formula & space group & system & theory & remark & result \\
\hline
ZnNiTe2 & P-3m1 & - & DFT-PBEsol & - & average DOS within approximately ±0.2 eV of the Fermi level 0.579 states/eV per atom; mean Fermi speed 6.143 10⁵ m/s \\
cupric oxide & P4$_2$/mmc, No. 131 & (101) surface, 5.0 Å slab & DFT-PBEsol & - & average DOS within approximately ±0.2 eV of the Fermi level 0.665 states/eV per atom \\
Li2RhGa & F-43m & (110) surface, 6.3 Å film & DFT-r2SCAN & doubtful & average DOS within approximately ±0.2 eV of the Fermi level 0.198 states/eV per atom \\
γ-molybdenum monocarbide & - & - & WC & - & average DOS within approximately ±0.2 eV of the Fermi level 0.210 states/eV per atom; mean Fermi speed 5.671 10⁵ m/s \\
Zr$_3$NbC$_4$ & R$\bar{3}$m, No. 166 & - & DFT (LDA) & - & average DOS within approximately ±0.2 eV of the Fermi level 0.275 states/eV per atom \\
TiMo5 & P4/mmm & - & DFT (LDA) & - & average DOS within approximately ±0.2 eV of the Fermi level 0.556 states/eV per atom \\
CaZn$_2$Si$_2$ & Imm2, No. 44 & (100) surface, 4.1 Å slab & DFT-PBE & doubtful & average DOS within approximately ±0.2 eV of the Fermi level 0.342 states/eV per atom \\
PtIn$_2$ & Fm$\bar{3}$m, No. 225 & (111) surface, 7.5 Å slab & DFT-PBEsol & - & average DOS within approximately ±0.2 eV of the Fermi level 0.570 states/eV per atom \\